DFT results

Compound	Case	Method	Remark	Core-level Al 2p3/2 binding energy (from the vacuum level of the adsorbate-free surface, calibrated to one measured line) [eV]
AlN(10-10) surface with every topmost Al capped by one NH$_{2}$ and every topmost N by one H	Al atom (bonded to 2 C and Cl, and to N of the surface) of intact adsorbed AlMe2Cl, coverage = 1.08/nm2	HSE06 ΔSCF on r2SCAN+rVV10 geometries	its lab check passed, but had no case like this; its calibration, in a metal, may not carry over	77.29
F-terminated Si(100)-(2×1) (one F per dimer atom)	Al atom (bonded to 3 Cl, and to F of the surface) of intact adsorbed AlCl3, coverage = 0.85/nm2	PBEsol ΔSCF on r2SCAN+rVV10 geometries	its lab check passed, but had no case like this; its calibration, in a metal, may not carry over; at best metastable, as a reacted form is lower	81.08